Computed values

O interstitial in amorphous In-Ga-Zn-O (In:Ga:Zn = 1:3:2) (at a site where it rests at charge 0 as a peroxide ion, with O bonded to Zn at 1.98 Å, Zn at 2.07 Å, and O bonded to Ga at 1.85 Å, Ga at 2.13 Å, Fermi level at the conduction band minimum, against ½O2) was studied in HSE06 (remark: a learned potential made the glass; not checked against measurements, and a related check on crystals missed; one site in one model; includes a lasting rearrangement of the glass), where its formation energy (charge -2) equals -1.29 eV. Within optB88-vdW//rev-vdW-DF2, the reaction 5/2 Mo3Si(s) + Si2H6(g) → 3/2 Mo5Si3(s) + 3 H2(g) (remark: not checked against measurements) is found to have an electronic reaction energy of -1.65 eV, a reaction free energy with each gas at 1 bar (200 °C) of -2.66 eV, a reaction free energy with each gas at 1 bar (300 °C) of -2.85 eV and a reaction free energy with each gas at 1 bar (400 °C) of -3.04 eV. an isolated Mg⁰–La⁰ atom pair (different orbitals for different spins, lowest state found) was studied in scalar-relativistic LDA (remark: unlike r2SCAN's), where its net number of unpaired spins (0.6 Å apart) equals 1, its net number of unpaired spins (0.7 Å apart) equals 3, its net number of unpaired spins (1.1 Å apart) equals 3, its net number of unpaired spins (1.2 Å apart) equals 3, its net number of unpaired spins (1.5 Å apart) equals 1 and its net number of unpaired spins (1.6 Å apart) equals 1. the reaction Ti(CH3)Cl3* + Si* → Ti(CH3)Cl2* + SiCl* on Si-terminated C49-TiSi2(021) (axes a < c < b) was studied in optB88-vdW//rev-vdW-DF2 (remark: this method puts whole depositions too far uphill; the surface itself rearranges), where its reaction energy (each species adsorbed separately) equals -1.05 eV. Within r2SCAN-D4//PBE0-D3(BJ), the gas-phase reaction AlCl2(NHiPr) → AlHCl2 + HN=CMe2 (remark: not checked against measurements) is found to have a reaction enthalpy at 298 K of 172.9 kJ/mol. The reaction B-N + H2 → B-H + H-N of one molecule with one B-N bond in threefold-coordinated (sp²) amorphous BN (at a typical 1.46 Å bond making B–N–B angles of 119° and 129°, target B bonded to 3 N, leaving N to 3 B) was studied in PBE0-D3(BJ) on r2SCAN+rVV10 geometries (remark: the glass is a bond-switching model), where its computed gap of the cell at Γ (before the molecule comes) equals 4.03 eV and its computed gap of the cell at Γ (with the molecule beside it, before it reacts) equals 4.03 eV. An In atom (neighbours O at 2.04, 2.07, 2.11, 2.15 and 2.20 Å; nearest metal Ga at 3.19 Å; 4.93 Å from the defect) at an O vacancy holding one H (charge 0; as H on metal; the missing O was bonded to 2 Ga and 1 Zn; nearest metals Zn at 1.8 Å, Ga at 1.9 Å, Ga at 1.9 Å, Zn at 3.2 Å and In at 3.3 Å) in InGaZnO4 (amorphous) was studied in r2SCAN (remark: not checked against measurements; a learned potential made the glass; it may ionize in a larger cell; this method's Ga and In couplings were 30 to 70% too small in two measured radicals; the isotropic part lacks core polarization; this form is never the stable one in HSE06), where its isotropic ¹¹⁵In hyperfine coupling equals 101 MHz, its principal ¹¹⁵In hyperfine value (smallest in size) equals 98.0 MHz, its principal ¹¹⁵In hyperfine value (middle in size) equals 99.0 MHz and its principal ¹¹⁵In hyperfine value (largest in size) equals 105 MHz. Within r2SCAN-D4/SMD//B3LYP-D4, the solution-phase reaction HF + Si(OH)2(NH2)(NHSiH3) → SiH3(NH2) + SiF(OH)2(NH2) (solvent: water) (1 molar in pure water, molecules treated as undissociated, explicit solvent omitted) (remark: checked against only a few measurements; the continuum hydrates HF too weakly) is found to have a Gibbs energy of reaction at 25 °C of -81.1 kJ/mol. Within RPBE on r2SCAN geometries, slip by 1/2[1-11] on the (110) plane in ruthenium monoaluminide (#221) (compressed by 3% perpendicular to the plane, with the work term for that constant stress included) (remark: not checked against measurements) is found to have a unstable stacking fault energy (also relaxed sideways) of 1105 mJ/m². Within optB88-vdW//r2SCAN+rVV10, RuO4 adsorbed on a full inhibitor layer of butylamine (bound by BuNH2 → C4H10N* + ½ H2; 5.6 per nm²), less one molecule per cell, on clean TiN(100) surface (surface cell area 1.78 nm²) (remark: not checked against measurements; the adsorbed precursor has a lower state, perhaps behind a barrier) is found to have a molecular adsorption energy (negative if bound) of -3.01 eV. Within ωB97M-V//ωB97X-D3(BJ), the gas-phase electron-impact dissociative ionization SbF2Br + e⁻ → F⁺ + SbFBr + 2e⁻ (remark: not checked against measurements) is found to have a thermochemical threshold energy at 0 K of 22.14 eV. Within r2SCAN+rVV10, an amorphous RuO2 film on Ru(0001) bearing 3.8 OH/nm² (model of the native oxide on Ru) (surface cell area 1.57 nm²) (remark: one patch of a glass that a learned potential made) is found to have a work function of 5.54 eV. A Ga atom (neighbours O at 1.86, 1.88 and 1.89 Å; nearest metal Ga at 2.92 Å; 1.85 Å from the defect) with the most spin in its sphere at an O vacancy (charge +1; the missing O was bonded to 3 Ga; nearest metals Ga at 1.8 Å, Ga at 1.8 Å, Ga at 1.9 Å, Ga at 3.4 Å and Ga at 3.5 Å) in amorphous Ga2O3 was studied in r2SCAN (remark: a learned potential made the glass; this form is never the stable one in HSE06), where its net s spin on the atom (in its PAW sphere) equals 0.129 electrons, its net p spin on the atom (in its PAW sphere) equals 0.118 electrons and its net d spin on the atom (in its PAW sphere) equals 0.006 electrons. Al on Hf's site next to interstitial H in monoclinic HfO2 (P21/c) (charge 0, C1 symmetry, atom: the defect's H, with 1 O and 1 Hf as neighbours) was studied in r2SCAN, where its single-atom (Einstein) wavenumber (stiffest axis, with all other atoms held) equals 3521 cm-1, its single-atom (Einstein) wavenumber (middle axis, with all other atoms held) equals 954 cm-1 and its single-atom (Einstein) wavenumber (softest axis, with all other atoms held) equals 551 cm-1. the gas-phase dissociation MoCpMe(CO)3⁺ → MoCp(CO)3 + CH3⁺ was studied in ωB97M-V//ωB97X-D3(BJ) (remark: not checked against measurements), where its dissociation energy at 0 K equals 4.46 eV. Within r2SCAN+rVV10//rev-vdW-DF2, adsorbed RuH(PF2) on Ru(0001) (remark: the same calculation in rev-vdW-DF2 missed its lab check) is found to have a formation energy (against Ru(s), HF(g), PH3(g) and H2(g)) of -2.38 eV. Within PBEsol on r2SCAN geometries, Sn_Al at the (110) APB in aluminium arsenide (#216) (after a lateral shift from the ideal structure, charge state +1) (remark: not checked against measurements) is found to have a segregation energy (on the site nearest the fault plane, negative if bound) of -0.671 eV. Within ωB97X-D3(BJ), the product complex of the gas-phase ligand exchange Mo(CH2CHCH2)Cp(CO)2 + SiH2Cl2 → MoCpCl(CO)2 + SiH2ClCH2CHCH2 (singlet) is found to have a Mo-C distance (bond that the reaction breaks) of 2.26 Å, a Mo-C Mayer bond order (bond that the reaction breaks) of 1.27, a Si-Cl distance (bond that the reaction breaks) of 4.69 Å, a Si-Cl Mayer bond order (bond that the reaction breaks) of 0.00, a Mo-Cl distance (bond that the reaction forms) of 2.49 Å and a Mo-Cl Mayer bond order (bond that the reaction forms) of 0.86. polar orthorhombic (Pca21) Hf0.5Zr0.5O2 with Ga on 6.25% of the cation sites and compensating vacancies on 1.56% of the O sites ((111) film at +2% biaxial strain, one quasi-random Hf15Zr15Ga2O63 cell, single domain, axis 1 the long one and 3 along the polarization as counted from fluorite) was studied in r2SCAN+rVV10 (remark: not checked against measurements; functionals disagree widely), where its piezoelectric constant d33,f of a clamped film (along its normal) equals -0.47 pm/V. Within r2SCAN + spin-orbit coupling, Ti2ZrO (#65) (r²SCAN geometry, c < a < b setting) is found to have a mean Fermi velocity of 3.95 ×10⁵ m/s. Within harmonic transition-state theory on RPBE//rev-vdW-DF2, the reaction CH2CCH* → CH2CC* + H* on Ir(211) is found to have a log10 of the forward rate constant in s⁻¹ (200 °C) of 10.0, a log10 of the forward rate constant in s⁻¹ (300 °C) of 10.6, a log10 of the forward rate constant in s⁻¹ (400 °C) of 11.0 and a log10 of the backward rate constant in s⁻¹ (300 °C, per site at unit coverages) of 5.3. Within CCSD(T)//ωB97X-D3(BJ), the reaction MoO(NH2)(g) + e⁻ → MoO⁻(g) + NH2(g) (remark: not checked against measurements; some of this molecule's thresholds have a large triples correction; a ground state's spin is unsure) is found to have a thermochemical threshold energy at 0 K of 2.81 eV. Within RPBE, the asymmetric Σ9 [1-10] tilt boundary in face-centred cubic gold with boundary plane (771) in one grain and (-5-57) in the other (remark: the same calculation in r2SCAN missed its lab check; a lower structure may exist; may depend on the cell's size) is found to have a grain boundary energy of 0.255 J/m². Within PBEsol ΔSCF on r2SCAN+rVV10 geometries, a surface Al atom (bonded to 6 Ni and 3 Al, and to O of the adsorbate; 0.1 Å above the adsorbate-free surface's top heavy atom; one of 3 alike) beside reacted O3 (split into 3 × O (on Al and Ni)) on clean NiAl(110) surface (adsorbate coverage of 1.08 per nm²) (remark: its lab check passed, but had no case like this; its calibration, in a metal, may not carry over; other products may be lower) is found to have a core-level Al 2p3/2 binding energy (from the Fermi level, calibrated to one measured line) of 72.73 eV. Lead substituting for silicon (PbSi) in beta-trisilicon tetranitride (total magnetic moment 1 μB for q = -1 and 0 μB for q = -2) was studied in DD-r2SCAN (remark: one charge is never the lowest (negative U); it has rearranged away from the named sites; such values missed their lab check), where its relaxation energy (charge -1, from the geometry of charge -2) equals 1.21 eV and its relaxation energy (charge -2, from the geometry of charge -1) equals 2.89 eV. a free-standing (110) film of 16 cation layers cut from rock salt (Fm-3m) GaN (bare) was studied in r2SCAN+rVV10 (remark: not checked against measurements), where its polar displacement of the cations relative to the anions in the film's middle (in-plane magnitude) equals 0.038 Å and its polar displacement of the cations relative to the anions in the film's middle (out-of-plane magnitude) equals 0.000 Å. One N2 molecule in amorphous phase of HfSiO4 (at the minimum-energy site of one simulation cell, centre 2.97 Å from the closest atom of the guest-free glass, closest contact N···O = 2.84 Å) was studied in PBE0-D3(BJ) on r2SCAN+rVV10 geometries (remark: not checked against measurements; a learned potential made the glass), where its solution energy (from the free gas, negative if bound) equals -0.31 eV. The reaction O-H* + Hf(NO3)4 → O-Hf(NO3)3* + HNO3 at a full inhibitor layer of acetic acid (bound by AcOH + OH* → C2H3O2* + H2O; 3.4 per nm²) on OH-terminated amorphous SiO2 (4.1 OH nm⁻²) (at a gas pressure of 10 Pa, in a 1.45 nm² simulation cell) was studied in transition-state theory on ωB97M-V//r2SCAN+rVV10 (remark: not checked against measurements; one patch of a glass that a learned potential made; the slab has a lower form; with estimated vibrations), where its Arrhenius activation energy of the reaction from the adsorbed state (250 °C) equals 1.66 eV, its log10 of the rate constant of the reaction from the adsorbed state in s⁻¹ (250 °C) equals -2.8, its log10 of the reverse rate constant in s⁻¹ (250 °C) equals 11.7 and its log10 of the reaction probability per collision (250 °C) equals -8.8. Within HSE06, an N dangling bond (backed by three Ga) near the interface of Si3N4 on the polar faces of GaN (0.9 Å into the GaN from interface 2, the N face, (000-1), of GaN against Si3N4, total charge 0, reaction: N• + H2 → N-H + H) (remark: one path at one site in one model; the released atom ends up bonded, not free; an end point may not be fully relaxed; more than one step, with one saddle converged; not checked against measurements) is found to have a forward barrier of 0.26 eV. Within harmonic transition-state theory on optB88-vdW//rev-vdW-DF2, CNH(ads) → CN(ads) + H(ads) on Si-terminated IrSi(011) (axes b < a < c) (remark: the same calculation in rev-vdW-DF2 missed its lab check on barriers) is found to have a log10 of the forward rate constant in s⁻¹ (200 °C) of 0.8, a log10 of the forward rate constant in s⁻¹ (300 °C) of 3.0, a log10 of the forward rate constant in s⁻¹ (400 °C) of 4.5 and a log10 of the backward rate constant in s⁻¹ (300 °C, per site at unit coverages) of 4.2. Within ωB97M-V/SMD//B3LYP-D4, wet-chemical scission of the gallium silicate model compound Ga(OH)2(H2O)–OSi(OH)3 at its Ga–O linkage by HF combined with H3O⁺ in aqueous medium (microsolvated by 3 additional H2O, c(preassociated etchant) = 1 mol/L, entering ligand first adds to the metal center) (remark: this method missed its lab check; includes the metal's uptake of water; the metal may hold too few waters; forms with a further bridge, which can be much lower, were left out) is found to have a Gibbs energy of the product complex relative to the separated reactants (25 °C) of -33.5 kJ/mol. Substitutional rhenium (ReSi) in elemental silicon-I (1×10²⁰ cm⁻³ of defects in the -1 charge state, neglecting phonon-carrier scattering) was studied in PBEsol (partly with r2SCAN force constants) + T-matrix and Boltzmann transport (remark: the same calculation in r2SCAN missed its lab check on dopants that give free carriers; from a small supercell, whose images affect the defect strongly), where its lattice thermal conductivity at 300 K (free paths limited by boundaries to 20 nm) equals 11.4 W/(m K), its lattice thermal conductivity at 300 K (free paths limited by boundaries to 100 nm) equals 20.3 W/(m K) and its lattice thermal conductivity at 300 K (free paths limited by boundaries to 1000 nm) equals 28.7 W/(m K).